Crystal & Symmetry & System & Theory & Remark & Result \\
\hline
non-crystalline In–Ga–Zn oxide with [In]:[Ga]:[Zn] = 3:2:1 & - & O atom (bonded to 3 In and 1 Ga; 3.05 Å from the defect) at an O vacancy (charge 0; the missing O was bonded to 3 In and 1 Zn; nearest metals In at 1.9 Å, Zn at 1.9 Å, In at 2.1 Å, In at 3.2 Å and Zn at 3.5 Å) & DFT-r2SCAN & such values missed their lab check; a learned potential made the glass; it may ionize in a larger cell & ¹⁷O NMR quadrupolar coupling parameter C_Q -1.97 MHz; EFG asymmetry parameter η 0.19 \\
orthorhombic ZrSi$_2$ & Cmcm, orthorhombic & (101) facet, C49 structure, axes c < a < b, 13.0 Å slab, relaxed in the 1×1 cell, a cut that shares one atomic plane's atoms between the two sides, with Si outermost on one side and Zr and Si on the other, on the side cut with Si outermost, for the Zr atom 0.48 Å below the outermost atom & DFT-r2SCAN & may depend on the slab's thickness & outward relaxation relative to the bulk-terminated position -0.12 Å; in-plane displacement from the bulk position 0.04 Å; QTAIM atomic charge 1.43 e; d$_{min}$(Zr-Si) 2.629 Å \\
cubic (zinc-blende) ZnS(110) with H$_2$S adsorbed two-thirds molecularly and one-third dissociatively as SH and H, at one molecule per surface Zn site & - & band of the less bonded S-H stretch of hydrogen-bonded SH2 bonded to Zn (2 modes per cell) at the reacting site before the step S-H* + MoO2Cl2 → S-MoO2Cl* + HCl, simulation cell of 1.2 nm² & r2SCAN+rVV10 & rough for a hydrogen-bonded group & fundamental frequency in the Morse oscillator model 2307 cm⁻¹ \\
β-Si3N4 & P63/m & Pb on Si's site, charge -1, spin 1/2, about Cs symmetry, nucleus: Si with 4 N at 1.70 to 1.73 Å, 5.89 Å from the atom with the most spin, mean of 2 alike & PBEsol on HSE06 geometries & this charge is never the stable one & N↑ − N↓ in the atom's Voronoi cell 0.003 electrons \\